Simulation summary

Calculations on Y2Zn2NiPtGe4 [C222, No. 21] with r2SCAN meta-GGA yield a formation energy from the elements of -0.67 eV atom⁻¹.
With SevenNet-l3i5 (machine-learned potential), we obtain for NaMgZnBO3Br2 [R3, No. 146] a formation energy from the elements of -1.99 eV atom⁻¹.
With OFR2, we obtain for BaSc2HfO6 [R3, No. 146] a formation energy from the elements of -3.49 eV atom⁻¹.
Calculations on Sr3Ca3GeO8 [C2/m, No. 12] with AM05 (remark: doubtful: it includes the strain energy of another functional's geometry) yield a formation energy from the elements of -2.57 eV atom⁻¹.
With HSE06 hybrid DFT, we obtain for CsNa2P [R-3m, No. 166] a formation energy from the elements of -0.29 eV atom⁻¹.
Calculations on CuGeBiTe [R3m, No. 160] with DFT (PBEsol) yield a formation energy from the elements of 0.07 eV atom⁻¹.
Calculations on CaMgPd2Al2 [P-3m1, No. 164] with WC (remark: doubtful: it includes the strain energy of another functional's geometry) yield a formation energy from the elements of -0.66 eV atom⁻¹.
With DFT (PBEsol), we obtain for Sn2GeSTe2 [P3m1, No. 156] a formation energy from the elements of -0.26 eV atom⁻¹.